Computed values

- ZrN in P6<sub>3</sub>/mmc, +3% (0001) biaxial strain, out-of-plane dimension fixed: PET-MAD-S 1.6 (machine-learned potential) energy relative to the unstrained structure 36.15 meV atom⁻¹, mean in-plane stress σ<sub>∥</sub> (positive = tensile) 14.77 GPa